CsH in Pm$\bar{3}$m, #221, biaxially strained by +3% in the (111) plane; DFT-LDA; mean electron effective mass 0.37 electron masses
KAg2PO4 in I-42m; LAK; mean electron effective mass 0.43 electron masses
Sr$_{2}$TiPbO$_{6}$ in R$\bar{3}$, #148; DFT-LDA; mean electron effective mass 0.50 electron masses
Sr4Ga6O12S in I-43m, +2.25% biaxial strain in the (001) plane; GGA-PBEsol; mean electron effective mass 0.40 electron masses